Computed values

1. InGaZnO4 (amorphous), In atom (bonded to 6 O; 3.95 Å from the defect) at interstitial H (charge -1; as H on metal; nearest metals Zn at 1.6 Å, Zn at 1.7 Å, In at 3.2 Å, In at 3.2 Å and Ga at 3.3 Å): r²SCAN (remark: such values missed their lab check, which had only other elements; a learned potential made the glass; usually not the lowest form at this charge; the sign means little, as η is near 1) C_Q (e²qQ/h) of ¹¹⁵In 84 MHz, quadrupolar asymmetry parameter ηQ 0.99